Calculated properties

Formula & Symmetry & Theory & Result \\
\hline
NaLiNpS₃ & P2₁/m & HSE06 & calculated least direct gap 2.54 eV \\
CaCu₂O₄ & Pbcm & HSE06 & calculated least direct gap 2.20 eV; calculated band gap with spin-orbit coupling 2.15 eV \\